HSE06 ΔSCF on r2SCAN+rVV10 geometries run on amorphous SiO2 with 4.1 OH per nm², O atom (in Cl4HOSi2; bonded to H and Si; donating an H bond to O) of the adsorbed product of the step O-Si(SiCl3)Cl2* + H2O → O-Si(SiCl3)Cl(OH)* + HCl (earlier: Si2Cl6 binds at O-H and loses Cl as HCl; SiCl3 = trichlorosilyl), coverage 0.69 per nm² (remark: its lab check passed, but had no case like this; one small patch, and a learned potential made the glass; the surface is metastable, as it has a lower form; the product may have lower forms) finished: core-level O 1s binding energy (from the vacuum level of the adsorbate-free surface, calibrated to one measured line) = 538.11 eV, core-level O 1s binding-energy shift (relative to the substrate's own line) = -0.06 eV